{"compound": "monoclinic RhMnCa2O6", "space_group": "P2_1/m", "method": "r2SCAN+U", "rms displacement at 298 K (Rh, a) [Å]": 0.054, "rms displacement at 298 K (Rh, b) [Å]": 0.050, "rms displacement at 298 K (Rh, c) [Å]": 0.052, "rms displacement at 298 K (O, a) [Å]": 0.077, "rms displacement at 298 K (O, b) [Å]": 0.078, "rms displacement at 298 K (O, c) [Å]": 0.080}
{"compound": "K2VAs2", "space_group": "Ibam", "method": "r2SCAN+rVV10", "rms displacement at 298 K (K, a) [Å]": 0.157, "rms displacement at 298 K (K, b) [Å]": 0.161, "rms displacement at 298 K (K, c) [Å]": 0.143, "rms displacement at 298 K (V, a) [Å]": 0.116, "rms displacement at 298 K (V, b) [Å]": 0.115, "rms displacement at 298 K (V, c) [Å]": 0.095}
{"compound": "orthorhombic AlPd2Sr2", "space_group": "Fdd2", "method": "r2SCAN", "rms displacement at 298 K (Al, a) [Å]": 0.103, "rms displacement at 298 K (Al, b) [Å]": 0.098, "rms displacement at 298 K (Al, c) [Å]": 0.114}
{"compound": "tetragonal ScCoSr2PO3", "space_group": "P4/nmm", "method": "r2SCAN", "rms displacement at 298 K (P, c) [Å]": 0.082, "rms displacement at 298 K (P, perpendicular to c) [Å]": 0.072, "rms displacement at 298 K (O, c) [Å]": 0.114, "rms displacement at 298 K (O, perpendicular to c) [Å]": 0.113}
{"compound": "rhombohedral SnIn2MgO6", "space_group": "R3", "method": "r2SCAN", "rms displacement at 298 K (Mg, c) [Å]": 0.077, "rms displacement at 298 K (Mg, perpendicular to c) [Å]": 0.071, "rms displacement at 298 K (In, c) [Å]": 0.068, "rms displacement at 298 K (In, perpendicular to c) [Å]": 0.061, "rms displacement at 298 K (Sn, c) [Å]": 0.060, "rms displacement at 298 K (Sn, perpendicular to c) [Å]": 0.056}
{"compound": "tetragonal CoLa2BaS5", "space_group": "I4/mcm", "method": "r2SCAN", "rms displacement at 298 K (S, c) [Å]": 0.100, "rms displacement at 298 K (S, perpendicular to c) [Å]": 0.104}
{"compound": "LaRhGe2", "space_group": "Cmcm", "method": "r2SCAN", "rms displacement at 298 K (Ge, a) [Å]": 0.105, "rms displacement at 298 K (Ge, b) [Å]": 0.081, "rms displacement at 298 K (Ge, c) [Å]": 0.087}
{"compound": "ZnNiScO4", "space_group": "C2/c", "method": "r2SCAN+U", "rms displacement at 298 K (Zn, a) [Å]": 0.076, "rms displacement at 298 K (Zn, b) [Å]": 0.077, "rms displacement at 298 K (Zn, c) [Å]": 0.070, "rms displacement at 298 K (Ni, a) [Å]": 0.057, "rms displacement at 298 K (Ni, b) [Å]": 0.058, "rms displacement at 298 K (Ni, c) [Å]": 0.062}
{"compound": "stannite SnCdAg2S4", "method": "r2SCAN+rVV10", "rms displacement at 298 K (S, c) [Å]": 0.138, "rms displacement at 298 K (S, perpendicular to c) [Å]": 0.152}
{"compound": "monoclinic FeSnP2O8", "space_group": "P2_1/m", "method": "r2SCAN+U", "rms displacement at 298 K (Fe, a) [Å]": 0.087, "rms displacement at 298 K (Fe, b) [Å]": 0.085, "rms displacement at 298 K (Fe, c) [Å]": 0.085, "rms displacement at 298 K (Sn, a) [Å]": 0.068, "rms displacement at 298 K (Sn, b) [Å]": 0.067, "rms displacement at 298 K (Sn, c) [Å]": 0.069}
{"compound": "Ba3NbF10", "space_group": "Cmcm", "method": "r2SCAN", "rms displacement at 298 K (F, a) [Å]": 0.108, "rms displacement at 298 K (F, b) [Å]": 0.124, "rms displacement at 298 K (F, c) [Å]": 0.118}
{"compound": "Ba3Al2N4", "space_group": "C2/c", "method": "r2SCAN", "rms displacement at 298 K (Ba, a) [Å]": 0.109, "rms displacement at 298 K (Ba, b) [Å]": 0.112, "rms displacement at 298 K (Ba, c) [Å]": 0.113, "rms displacement at 298 K (Al, a) [Å]": 0.080, "rms displacement at 298 K (Al, b) [Å]": 0.072, "rms displacement at 298 K (Al, c) [Å]": 0.075}
{"compound": "rhombohedral MnBa2B6O12", "space_group": "R-3", "method": "r2SCAN+U", "rms displacement at 298 K (O, c) [Å]": 0.145, "rms displacement at 298 K (O, perpendicular to c) [Å]": 0.085}
{"compound": "tetragonal TaIrMgO6", "space_group": "P4_2nm", "method": "r2SCAN", "rms displacement at 298 K (O, c) [Å]": 0.068, "rms displacement at 298 K (O, perpendicular to c) [Å]": 0.075}
{"compound": "tetragonal CmTeCl", "space_group": "P4/nmm", "method": "r2SCAN+rVV10", "rms displacement at 298 K (Cm, c) [Å]": 0.088, "rms displacement at 298 K (Cm, perpendicular to c) [Å]": 0.088, "rms displacement at 298 K (Te, c) [Å]": 0.083, "rms displacement at 298 K (Te, perpendicular to c) [Å]": 0.090, "rms displacement at 298 K (Cl, c) [Å]": 0.100, "rms displacement at 298 K (Cl, perpendicular to c) [Å]": 0.094}
{"compound": "tetragonal Al5CoSc", "space_group": "P4/mmm", "method": "r2SCAN", "rms displacement at 298 K (Sc, c) [Å]": 0.063, "rms displacement at 298 K (Sc, perpendicular to c) [Å]": 0.065, "rms displacement at 298 K (Co, c) [Å]": 0.068, "rms displacement at 298 K (Co, perpendicular to c) [Å]": 0.060, "rms displacement at 298 K (Al, c) [Å]": 0.073, "rms displacement at 298 K (Al, perpendicular to c) [Å]": 0.079}
{"compound": "BaSrSi4", "space_group": "Pnma", "method": "r2SCAN", "rms displacement at 298 K (Si, a) [Å]": 0.127, "rms displacement at 298 K (Si, b) [Å]": 0.124, "rms displacement at 298 K (Si, c) [Å]": 0.124}
{"compound": "rhombohedral Gd2O3", "space_group": "R-3c", "method": "r2SCAN", "rms displacement at 298 K (Gd, c) [Å]": 0.073, "rms displacement at 298 K (Gd, perpendicular to c) [Å]": 0.066, "rms displacement at 298 K (O, c) [Å]": 0.090, "rms displacement at 298 K (O, perpendicular to c) [Å]": 0.081}
{"compound": "tetragonal Be3ZnO4", "space_group": "I-42m", "method": "r2SCAN", "rms displacement at 298 K (Zn, c) [Å]": 0.069, "rms displacement at 298 K (Zn, perpendicular to c) [Å]": 0.064, "rms displacement at 298 K (Be, c) [Å]": 0.069, "rms displacement at 298 K (Be, perpendicular to c) [Å]": 0.069, "rms displacement at 298 K (O, c) [Å]": 0.063, "rms displacement at 298 K (O, perpendicular to c) [Å]": 0.061}
{"compound": "rhombohedral Eu2BN2Br", "space_group": "R-3m", "method": "r2SCAN", "rms displacement at 298 K (Eu, c) [Å]": 0.119, "rms displacement at 298 K (Eu, perpendicular to c) [Å]": 0.098, "rms displacement at 298 K (B, c) [Å]": 0.109, "rms displacement at 298 K (B, perpendicular to c) [Å]": 0.102, "rms displacement at 298 K (N, c) [Å]": 0.109, "rms displacement at 298 K (N, perpendicular to c) [Å]": 0.115}
{"compound": "monoclinic Rh3Te4", "space_group": "C2/m", "method": "r2SCAN", "rms displacement at 298 K (Rh, a) [Å]": 0.087, "rms displacement at 298 K (Rh, b) [Å]": 0.092, "rms displacement at 298 K (Rh, c) [Å]": 0.086, "rms displacement at 298 K (Te, a) [Å]": 0.088, "rms displacement at 298 K (Te, b) [Å]": 0.083, "rms displacement at 298 K (Te, c) [Å]": 0.079}
{"compound": "MgGa2SiAs4", "space_group": "I-42m", "method": "r2SCAN", "rms displacement at 298 K (Mg, c) [Å]": 0.114, "rms displacement at 298 K (Mg, perpendicular to c) [Å]": 0.106, "rms displacement at 298 K (Ga, c) [Å]": 0.098, "rms displacement at 298 K (Ga, perpendicular to c) [Å]": 0.095, "rms displacement at 298 K (Si, c) [Å]": 0.083, "rms displacement at 298 K (Si, perpendicular to c) [Å]": 0.088}
{"compound": "orthorhombic SnIn2O5", "space_group": "Pnma", "method": "r2SCAN", "rms displacement at 298 K (O, a) [Å]": 0.099, "rms displacement at 298 K (O, b) [Å]": 0.086, "rms displacement at 298 K (O, c) [Å]": 0.094}
{"compound": "monoclinic MnMg4O5", "space_group": "C2/m", "method": "r2SCAN+U", "rms displacement at 298 K (O, a) [Å]": 0.066, "rms displacement at 298 K (O, b) [Å]": 0.065, "rms displacement at 298 K (O, c) [Å]": 0.066}
{"compound": "monoclinic FeNiLaCaO6", "space_group": "Pc", "method": "r2SCAN+U", "rms displacement at 298 K (Ca, a) [Å]": 0.082, "rms displacement at 298 K (Ca, b) [Å]": 0.087, "rms displacement at 298 K (Ca, c) [Å]": 0.084, "rms displacement at 298 K (La, a) [Å]": 0.071, "rms displacement at 298 K (La, b) [Å]": 0.072, "rms displacement at 298 K (La, c) [Å]": 0.071}
{"compound": "monoclinic Sn2PaNa3S6", "space_group": "C2/m", "method": "r2SCAN", "rms displacement at 298 K (Sn, a) [Å]": 0.154, "rms displacement at 298 K (Sn, b) [Å]": 0.154, "rms displacement at 298 K (Sn, c) [Å]": 0.129, "rms displacement at 298 K (S, a) [Å]": 0.122, "rms displacement at 298 K (S, b) [Å]": 0.124, "rms displacement at 298 K (S, c) [Å]": 0.115}
{"compound": "orthorhombic InPtSr", "space_group": "Pnma", "method": "r2SCAN", "rms displacement at 298 K (In, a) [Å]": 0.098, "rms displacement at 298 K (In, b) [Å]": 0.096, "rms displacement at 298 K (In, c) [Å]": 0.092}
{"compound": "rhombohedral In4MgCaS8", "space_group": "R3m", "method": "r2SCAN", "rms displacement at 298 K (S, c) [Å]": 0.116, "rms displacement at 298 K (S, perpendicular to c) [Å]": 0.115}
{"compound": "AlCrGeO6", "space_group": "P42nm", "method": "r2SCAN+U", "rms displacement at 298 K (O, c) [Å]": 0.058, "rms displacement at 298 K (O, perpendicular to c) [Å]": 0.065}
{"compound": "O3-CrNaO2", "space_group": "R-3m", "method": "r2SCAN+U", "rms displacement at 298 K (Na, c) [Å]": 0.080, "rms displacement at 298 K (Na, perpendicular to c) [Å]": 0.087, "rms displacement at 298 K (Cr, c) [Å]": 0.059, "rms displacement at 298 K (Cr, perpendicular to c) [Å]": 0.053, "rms displacement at 298 K (O, c) [Å]": 0.067, "rms displacement at 298 K (O, perpendicular to c) [Å]": 0.064}
{"compound": "MgIr2O6", "space_group": "P42/mnm", "method": "r2SCAN", "rms displacement at 298 K (Mg, c) [Å]": 0.060, "rms displacement at 298 K (Mg, perpendicular to c) [Å]": 0.068, "rms displacement at 298 K (Ir, c) [Å]": 0.044, "rms displacement at 298 K (Ir, perpendicular to c) [Å]": 0.049, "rms displacement at 298 K (O, c) [Å]": 0.060, "rms displacement at 298 K (O, perpendicular to c) [Å]": 0.071}
{"compound": "KCuO", "space_group": "I4/mmm", "method": "r2SCAN", "rms displacement at 298 K (K, c) [Å]": 0.126, "rms displacement at 298 K (K, perpendicular to c) [Å]": 0.133, "rms displacement at 298 K (Cu, c) [Å]": 0.128, "rms displacement at 298 K (Cu, perpendicular to c) [Å]": 0.112, "rms displacement at 298 K (O, c) [Å]": 0.142, "rms displacement at 298 K (O, perpendicular to c) [Å]": 0.113}